DFT results

At the PBEsol level, a two-dimensional crystal of SnGeS<sub>2</sub>Te<sub>2</sub> (remark: doubtful: it includes the strain energy of another functional's geometry) shows an enthalpy of formation of -0.1 eV/atom. At the TPSS level, a zincblende aluminum monophosphide(110) slab (F-43m, #216) (thickness t = 9.6 Å) shows a calculated lowest direct bandgap of 1.335 eV. In the lab, bulk AlP (zincblende, F-43m) shows a smallest direct gap of 3.62 eV (298 K). At the PBEsol level, the neutral V<sub>O</sub> defect in ilmenite-type lithium metaniobate (R-3, #148) (40-atom simulation cell, with respect to the elemental phases) shows an E<sub>form</sub> of 5.7 eV. At the PBEsol level, the (010) face of indium gallium phosphide InGa<sub>2</sub>P<sub>3</sub> (Imm2, #44) (thickness t = 17.7 Å) shows an E<sub>surf</sub> of 0.8 J/m². According to LDA, a sheet of CuNi3I8 (C2/m) (2 layers) has a D(E) averaged from about 0.2 eV below to about 0.2 eV above E<sub>F</sub> of 0.709 states/eV per atom, a spin polarization near the Fermi level of 33.47 % and a largest atomic spin magnetic moment of 1.061 Bohr magnetons. According to LDA, the Mg<sub>Bi</sub> defect in Cs-Bi compound CsBi<sub>2</sub> (Fd-3m, #227) (1/16 substitution) (remark: doubtful: it includes the strain energy of another functional's geometry) has a substitutional energy of 0.2 eV. According to PBEsol, the hafnium tin oxide HfSnO<sub>4</sub> (I4<sub>1</sub>md, #109) has a calculated lowest direct bandgap of 2.234 eV. According to r2SCAN, the neutral Te<sub>Se</sub> defect (site 1 of 3) in Mg<sub>4</sub>Hg<sub>2</sub>Se<sub>3</sub>Te<sub>3</sub> (P3m1, #156) (48-atom simulation cell, with respect to the elemental phases) has an E<sub>form</sub> of 0.3 eV. According to PBE, the barium tin titanium oxide Ba<sub>2</sub>SnTiO<sub>6</sub> (P4mm, #99) has a lattice parameter a of 5.782 angstrom, a lattice parameter c of 4.215 angstrom, a volumetric mass density of 6.330 g cm⁻³, a mean distance to the closest neighbouring atom of 2.158 angstrom and a Ba–neighbour distance averaged over the 12 closest atoms of 2.923 angstrom. According to PBE, As substituting for Si (site 5 of 11) in PbSi11 (P3m1) (1 in 44) has a D(E) averaged from about 0.4 eV below to about 0.4 eV above E<sub>F</sub> of 0.147 states/eV per atom. At the SevenNet-l3i5 (machine-learned potential) level, the S<sub>N</sub> defect in In<sub>3</sub>NAs<sub>2</sub> (P3m1, #156) (1/4 substitution) shows a substitutional energy of -2.6 eV. According to SCAN, a phenacite-type trigermanium tetranitride(0001) slab (thickness t = 7.8 Å) has a calculated lowest direct bandgap of 0.915 eV. At the r2SCAN level, beta-beryllium monoxide shows a lattice parameter a of 4.612 angstrom, a lattice parameter c of 2.686 angstrom, a volumetric mass density of 2.908 g cm⁻³, a mean distance to the closest neighbouring atom of 1.614 angstrom and a minimum distance between any two atoms of 1.614 angstrom. In experiments on it, a = 4.75, c = 2.74 Å (β, high-temperature phase, prepared at 2100 C, X-ray diffraction) and the density is 2.69 g/cm³ (beta, tetragonal). At the RPBE level, a GaInNAs(11-20) slab (P3m1, #156) (thickness t = 7.4 Å) shows a CBM depth below vacuum of 4.3 eV. According to PBE, a neutral In vacancy (site 3 of 3) in InAlN2 (Cm) (36-atom cell, from the pure elements) has an E<sub>form</sub> of 5.5 eV. At the LDA level, SiGeO<sub>4</sub> (P6<sub>3</sub>mc, #186) shows an atomic volume of 18 A^3/atom. According to PBEsol, the (10-10) surface of Au3In2Ga4 (P-3m1) (7.7 Å film) has an E<sub>surf</sub> of 0.9 J/m². According to PBEsol, the (10-10) surface of AgCl (P63mc) (10.9 Å film) has a CBM depth below vacuum of 4.9 eV. In experiments on AgCl (Fm-3m), the electron affinity is 3 eV. At the EAM (force field) level, a bcc elemental iron(001) slab (Im-3m, #229) (thickness t = 15.6 Å) shows an E<sub>surf</sub> of 2.5 J/m². In the lab, Fe (Im-3m) shows a mean surface energy of 2.1 J/m² (generally measured just below the melting point). According to LDA, the (110) surface of beta-Sn (I41/amd) (10.5 Å film) has a work function of 4.5 eV. Experimentally, Sn (white tin, I41/amd) has a work function of 4.4 eV. According to r2SCAN+rVV10, FeBr<sub>3</sub> (iron tribromide) (R-3, #148) has a magnetic moment of 1.2 Bohr magnetons per atom. At the PBE level, the Co-Cu-Ag-Sn compound Co<sub>3</sub>CuAg<sub>2</sub>Sn<sub>2</sub> (Pmm2, #25) (remark: doubtful) shows an enthalpy of formation of 0.3 eV/atom. At the PBE+D3(BJ) level, the (0001) face of Li-Al compound Li<sub>3</sub>Al<sub>2</sub> (R-3m, #166) (thickness t = 18.8 Å) shows a calculated bandgap of 0.0 eV. At the PBE level, the (010) surface of YScIn2N4 (Cm) (5.0 Å film) (remark: doubtful: it includes the strain energy of another functional's geometry) shows an E<sub>surf</sub> of 2.0 J/m².